Calculated properties

We ran PBE on the (11-20) surface of GeSi4C (space group P3m1) (t_film = 7.2 Å) and found that its density of states within about 0.2 eV of the Fermi energy is 0.233 states/eV per atom.
When ordered Sn0.25Si0.25Ge0.5O2 (space group P2) is calculated with GW (G0W0@PBE), the calculated energy band gap is 4.16 eV.
When the (001) surface of γ-CuTi (t_film = 11.7 Å) is calculated with PET-OMAD-S (machine-learned potential), the surface energy γ is 2.57 J/m2.
When Sb substituting for Te in a sheet of MoTe2 (12.5% Sb) is calculated with PW91 (remark: doubtful: the moment doesn't fit the electron count, so bands are partly filled on this k-mesh), the total magnetization of the cell is 0.752 μB and the largest atomic spin magnetic moment is 0.176 μB.
When a H_i[0] center in Ti5Ge3 (space group P63/mcm) (32-atom supercell) is calculated with PBE, the largest atomic shift in the host crystal is 0.010 Å.
We ran PBE on the (010) surface of orthorhombic molybdenum hemicarbide (t_film = 6.1 Å) and found that its average nearest-neighbor distance is 2.075 Å, its vertical distance between the film's topmost and bottommost nuclei is 4.637 Å and its shortest nearest-neighbor distance is 2.037 Å.
When the (11-20) surface of TaCuO3 (space group R-3c) (t_film = 7.8 Å) is calculated with RPBE (remark: doubtful: it includes the strain energy of another functional's geometry), the surface energy γ is 0.75 J/m2.
When the (100) surface of ordered Hf0.5Zr0.5O2 (space group P21) (t_film = 10.1 Å) is calculated with HSE06, the IP is 8.08 eV.